Computed values

At the r2SCAN level, Hf2Ti4Al3N3 in C2/c shows a plasma frequency of 2.59 eV, a rms Fermi velocity of 2.90 ×10⁵ m/s, a resistivity times mean free path of 23.0 ×10⁻¹⁶ Ω m², a lowest plasma frequency of 2.14 eV, a highest plasma frequency of 2.93 eV and a resistivity times mean free path along best axis of 18.9 ×10⁻¹⁶ Ω m².
At the r2SCAN level, Sr5Mg4 in C2/m shows a mean Bader charge (Sr) of 1.13 e and a mean Bader charge (Mg) of -1.41 e.
According to r2SCAN, ErWB4 in Pbam has a hole mass (along c) of 0.15 m_e, a hole mass (along a) of 0.87 m_e and a hole mass (along b) of 2.2 m_e.
At the r2SCAN level, ordered Mg0.5Zn0.5Pd in P4/mmm shows a quadrupole coupling size (Pd) of 81.5 MHz, a highest NQR line (Pd) of 22.3 MHz, a field gradient Vzz (Zn) of -1.34 ×10²¹ V/m², a field gradient's asymmetry (Zn) of 0.00, a quadrupole coupling size (Zn) of 3.96 MHz and a highest NQR line (Zn) of 1.19 MHz.